Computed values

Formula  Case  Functional  Remark  Change in adsorption energy from the clean surface (positive if weaker) [eV]
monatomic hydrogen adsorbed on the (0001) facet of Ru after adsorption of ethyl-Cp groups to an areal density of 2.5 nm⁻²  surface cell area 1.59 nm²  r²SCAN+rVV10//rev-vdW-DF2  the same calculation in rev-vdW-DF2 missed its lab check on clean surfaces; the clean surface's cell may differ in width  0.08
Mo(cyclo[C(CHCH3)CHCHCHCHCH])(PhEt) adsorbed on Mo(110) precovered with 9.1 O per nm²  1.75 nm² cell, PhEt: ethylbenzene  r²SCAN+rVV10//rev-vdW-DF2  the same calculation in rev-vdW-DF2 missed its lab check on clean surfaces; it binds differently on the clean surface  2.23